Computed values

| Compound | Space group | Theory | Remark | Total energy per atom referenced to the zinc-blende (B3) structure [meV per atom] |
|---|---|---|---|---|
| hexagonal ZnTe | P6₄22 | SOGGA11-X | doubtful: it includes the strain energy of another functional's geometry | 217.6 |
| wurtzite AlAs | - | HSE06 hybrid DFT | doubtful: it includes the strain energy of another functional's geometry | 5.58 |
| hexagonal BP | P-6m2 | HSE06 hybrid DFT | doubtful: it includes the strain energy of another functional's geometry | 1490 |
| wurtzite HgS | - | r2SCAN meta-GGA | doubtful: it includes the strain energy of another functional's geometry | 1.77 |
| orthorhombic SiGe | Pmma | WC | doubtful: it includes the strain energy of another functional's geometry | -4.08 |
| rhombohedral GaSb | R-3m | PET-OMat-S (machine-learned potential) | - | 66.70 |
| wurtzite AlP | P63mc | HSE06 hybrid DFT | doubtful: it includes the strain energy of another functional's geometry | 4.45 |
| w-BAs | - | DFT-LDA | - | 7.71 |